Computed values

crystal; space group; case; functional; remark; ΔEf [eV]
CuI₃; P-1, no. 2; neutral Cu monovacancy, 32-atom cell, Cu-rich; DFT-LDA; doubtful: it includes the strain energy of another functional's geometry; 0.69
Ca2Pt6Si3; P31m; neutral Si-on-Pt antisite (10-fold site), 33-atom cell, from the pure elements; DFT-LDA; doubtful: it includes the strain energy of another functional's geometry; 0.41
Y₆SbTe₃S₂; C2/m, no. 12; neutral Y monovacancy (site 1 of 2), 36-atom cell, from the pure elements; HSE06 hybrid DFT; doubtful: it includes the strain energy of another functional's geometry; 1.20
Ga₅AlAs₂Sb₄; Cm, no. 8; neutral H interstitial, 36-atom cell, from the pure elements; r2SCAN meta-GGA; -; 1.31
VMoP₂; P-3m1, no. 164; neutral vanadium monovacancy, 36-atom cell, from the pure elements; r2SCAN meta-GGA; -; 2.78
Fe3Co4Ga; P4/mmm; neutral Ga-on-Co antisite, 32-atom cell, from the pure elements; r²SCAN+rVV10; -; 0.86
Ba2AgZn3; Fmmm; neutral Ba vacancy (next to 2 Ag and 10 Zn), 24-atom cell, from the pure elements; PET-OMat-S (machine-learned potential); -; 2.04
CdHg₂Zn₃S₆; P3m1, no. 156; neutral native Cd interstitial, 48-atom cell, from the pure elements; TM; doubtful: it includes the strain energy of another functional's geometry; 0.58
VS₂N₃Br₂; P-1, no. 2; neutral S-on-N antisite (site 2 of 3), 32-atom cell, from the pure elements; HSE06+D3(BJ); doubtful: it includes the strain energy of another functional's geometry; -0.57
YRhZn; P31m; neutral Y-on-Zn antisite, 27-atom cell, from the pure elements; HSE06 hybrid DFT; doubtful: it includes the strain energy of another functional's geometry; 0.51
CsRbTeSe; P3m1; neutral Se-on-Te antisite, 36-atom cell, from the pure elements; PET-MAD-S 1.6 (machine-learned potential); -; -0.11
Ti₄MoAl₃; Cm, no. 8; neutral Ti-on-Al antisite (next to 3 Al, 2 Mo and 7 Ti), 32-atom cell, from the pure elements; PET-MAD-S 1.6 (machine-learned potential); -; 0.65
Ca2MnPd7P3; I-4m2; neutral P interstitial, 26-atom cell, from the pure elements; GGA-PBEsol; -; 0.26
Na₂NiVF₇; Imma, no. 74; neutral vanadium monovacancy, 44-atom cell, from the pure elements; r²SCAN+rVV10; not the ground state; 9.07
Ga₃As₂Sb; P-4m2, no. 115; neutral Sb-on-As antisite (site 3 of 3), 24-atom cell, from the pure elements; GGA-PBEsol; -; 0.49
NaLi₂BiBr₆; R3, no. 146; neutral Br monovacancy (site 2 of 2), 40-atom cell, from the pure elements; LAK; doubtful: it includes the strain energy of another functional's geometry; 2.58
Cs₃CuF₆; P-1, no. 2; neutral Cs monovacancy (8-fold site), 30-atom cell, from the pure elements; SevenNet-0 (machine-learned potential); doubtful; 4.18
Bi₃O₄Br; P4/mmm, no. 123; neutral Bi monovacancy (8-fold site), 32-atom cell, from the pure elements; GGA-PBEsol; -; 6.07
LaMnFeSi₂; I-4m2, no. 119; neutral Fe-on-Si antisite, 25-atom cell, from the pure elements; HSE06 hybrid DFT; doubtful: it includes the strain energy of another functional's geometry; 2.12
Ti₂TaFe; P4/mmm, no. 123; neutral C interstitial, 32-atom cell, from the pure elements; r2SCAN meta-GGA; -; -1.83
InGa₃Al₂Sb₆; C2, no. 5; neutral Ga monovacancy (site 2 of 3), 36-atom cell, from the pure elements; MACE-MPA-0 (machine-learned potential); -; 1.42
MgRhNiIn; F-43m, no. 216; neutral In-on-Ni antisite, 32-atom cell, from the pure elements; r2SCAN meta-GGA; -; 1.30
ordered Sn₀.₅Ge₀.₄Si₀.₁; Cm, no. 8; neutral Si-on-Sn antisite (site 4 of 5), 30-atom cell, from the pure elements; HSE06 hybrid DFT; doubtful: it includes the strain energy of another functional's geometry; 0.32
Mg₄La₂IrCu; Amm2, no. 38; neutral native Ir interstitial, 24-atom cell, from the pure elements; HSE06 hybrid DFT; doubtful: it includes the strain energy of another functional's geometry; -0.36
Pt₃TeS₂Se₃; P3m1, no. 156; neutral Pt-on-Se antisite (site 2 of 3), 36-atom cell, from the pure elements; r2SCAN meta-GGA; doubtful: it includes the strain energy of another functional's geometry; 1.01
NaSr₂LaS₄; P2/m, no. 10; neutral Sr monovacancy (site 1 of 2), 32-atom cell, from the pure elements; MACE-MPA-0 (machine-learned potential); -; 5.17
Hf₂PdNi₃Al₂; P-4m2, no. 115; neutral Pd-on-Ni antisite (site 1 of 3), 32-atom cell, from the pure elements; r²SCAN+rVV10; -; -0.18
VW; Fd-3m, no. 227; neutral C interstitial, 32-atom cell, V-rich; r²SCAN+SOC; doubtful: it includes the strain energy of another functional's geometry; 0.21
Th₇Te₁₂; P-6, no. 174; neutral Te monovacancy (site 3 of 4), 38-atom cell, Te-rich; r2SCAN meta-GGA; -; 3.21
Hf₂ZrAl; P4/mmm, no. 123; neutral Hf-on-Zr antisite, 32-atom cell, from the pure elements; PET-OMAD-S (machine-learned potential); -; 0.11
Ag₃Zn₃Al; P6₃/m, no. 176; neutral Al-on-Zn antisite, 28-atom cell, from the pure elements; HSE06 hybrid DFT; doubtful: it includes the strain energy of another functional's geometry; 0.17
chalcopyrite CuTlS₂; -; neutral Tl-on-S antisite, 32-atom cell, from the pure elements; PBEsol+D3; doubtful: it includes the strain energy of another functional's geometry; 1.12